Simulation summary

[r2SCAN+rVV10] PbSn2SSe2 (P3m1): volume per atom = 26.6 Å^3/atom
[r2SCANh] ScAl3N4 (Cm), Cm ordering, 46% unlike pairs: theoretical band gap E_g = 4.96 eV
[WC] YBiTa2O4S4, sheet: theoretical lowest direct bandgap = 1.730 eV
[DFT-PBE] Hf2ZrNb2N5 (R-3m), +1% isotropic strain within the (0001) plane (remark: doubtful): E_strained − E_unstrained = 3.071 meV/atom